Calculated properties

DD-PBE0 on HSE06 geometries run on wurtzite AlN, Ca–Zr complex (Ca_Al–Zr_Al), charge -1, spin 1/2, about Cs symmetry, nucleus: Al with 4 N at 1.84 to 1.90 Å, 3.21 Å from the atom with the most spin, mean of 2 alike (remark: the sign means little, as η is near 1) finished: ²⁷Al quadrupolar coupling constant = 2.26 MHz
r²SCAN on HSE06 geometries run on alpha-Al2O3 (R-3c, no. 167), Os substituting for Al (Os_Al), charge 0, spin 1/2, about C3 symmetry, nucleus: Al with 6 O at 1.84 to 2.03 Å, 2.69 Å from the atom with the most spin finished: ²⁷Al quadrupolar coupling constant = 4.43 MHz, site spin magnetisation (Voronoi-cell integration) = 0.003 electrons